{"formula": "La₃AsO₆", "sg": "#36", "xc": "r²SCAN", "hole effective mass along c [m_e]": 1.7, "effective mass of holes in the b direction [m_e]": 29, "mh* (∥ a) [m_e]": 44}
{"formula": "FePd₆Ag", "sg": "#123", "xc": "r²SCAN", "average Bader charge of Fe [e]": 0.88, "average Bader charge of Pd [e]": -0.17, "average Bader charge of Ag [e]": 0.13}
{"formula": "Tl₂BaThSe₄", "sg": "#10", "xc": "r²SCAN+rVV10", "average Bader charge of Tl [e]": 0.56, "average Bader charge of Ba [e]": 1.42, "average Bader charge of Th [e]": 2.22, "average Bader charge of Se [e]": -1.19}
{"formula": "MnNb₂O₆ (manganese niobate)", "sg": "#12", "measured": "MnNb2O6 (columbite, Pbcn): Néel temperature 4.4 K (single crystal, magnetoelectric measurement); MnNb2O6 (orthorhombic, Pbcn): Curie-Weiss temperature -18 K", "xc": "r²SCAN+U", "TN [K]": 10, "mean-field transition temperature TMF [K]": 14, "Curie–Weiss temperature [K]": -1.8, "magnon bandwidth [meV]": 2.1, "fastest spin-wave speed [km/s]": 0.61, "slowest magnon speed [km/s]": 0.38}
{"formula": "KCoHfSe₃", "sg": "#11", "xc": "r²SCAN shifted to the HSE06 gap", "n (λ = 589 nm, E at 23° to a)": 2.59, "refractive index along the b axis at 589 nm": 3.23, "n(589 nm) at 45° from c": 3.14}
{"formula": "Sr₃AlN₃", "sg": "#176", "xc": "r²SCAN", "bulk modulus B [GPa]": 63}
{"formula": "Ag2SbTe2", "sg": "Pm", "xc": "r²SCAN+rVV10", "nearest-neighbour Ag–Sb distance [Å]": 2.78, "nearest-neighbour Ag–Te distance [Å]": 2.79}
{"formula": "LaRh₂Al₅", "sg": "#71", "xc": "r²SCAN", "number of 3p electrons per aluminum atom in filled states": 2.0, "normalized first moment of the occupied Al 3p projected density of states about EF [eV]": -3.31}
{"formula": "Zr₅Mn₄Rh", "sg": "#123", "xc": "r²SCAN", "nearest-neighbour Zr–Rh distance [Å]": 2.83, "nearest-neighbour Zr–Mn distance [Å]": 2.87}
{"formula": "C₁₂H₈Br₂CuN₄Se₂", "sg": "#2", "xc": "r²SCAN+rVV10", "calculated bandgap energy [eV]": 1.2}
{"formula": "LiGeVTe3", "sg": "P21/m", "xc": "r²SCAN+rVV10 shifted to the HSE06 gap", "static index of refraction (electronic only)": 3.93, "ion-clamped dielectric constant": 15.5, "589 nm refractive index": 3.99, "Δn (long-wavelength limit)": 0.866, "double refraction for 589 nm light": 0.159, "energy at which direct absorption first reaches 1 per micrometre [eV]": 0.59}
{"formula": "TbRu₂Ge₂", "sg": "#139", "xc": "r²SCAN", "Fermi-level density of states [per eV per atom]": 0.44}
{"formula": "FeGaSbO₆", "sg": "#15", "xc": "r²SCAN+U", "effective density of states for holes at T = 300 K [cm⁻³]": 1e+20, "VB1–VB2 splitting in the spin channel of the VBM [eV]": 0.02, "absolute energy difference between the majority- and minority-spin VBMs [eV]": 0.06}
{"formula": "La₂Pd₃Ga₄Al", "sg": "#115", "xc": "r²SCAN", "spectral width of the hyperbolic regime [eV]": 0.00, "interband ε2 averaged over 800–2500 nm": 38}
{"formula": "SrCuCrS3", "sg": "Cmcm", "xc": "r²SCAN", "single-crystal elastic constant C11 [GPa]": 157, "single-crystal elastic constant C12 [GPa]": 48.5, "single-crystal elastic constant C13 [GPa]": 32.7, "single-crystal elastic constant C22 [GPa]": 112, "single-crystal elastic constant C23 [GPa]": 36.2, "single-crystal elastic constant C33 [GPa]": 145}
{"formula": "MgPt₃Si₂", "sg": "#12", "xc": "r²SCAN", "average Bader charge of Mg [e]": 1.68, "average Bader charge of Pt [e]": -1.37, "average Bader charge of Si [e]": 1.21}